Task: estimate the r2SCAN result for B20 CoSi (P213).
Answer: G 132 GPa and elastic modulus (E) 337 GPa